1. BeGeAsP (space group Cc), (110) surface: r2SCAN meta-GGA surface energy per unit area 1.1 J/m²
2. Mg₂Si₂Sb₃P (space group C2), (110) face: r2SCAN meta-GGA (remark: may be polar) surface energy per unit area 0.7 J/m²